According to DFT (PBEsol), substitutional Sc on the Nb site in TaNb2C2 [R-3m] (substitution level 1/14) has a ΔE_sub of -0.21 eV.